Simulation summary

Formula, Space group, System, Functional, RPA-corrected E_f(V_Ga) [eV]
Sc3GaO, "Pm-3m, cubic", neutral vacancy on the Ga sublattice (VGa), r2SCAN with the RPA's correction, 3.42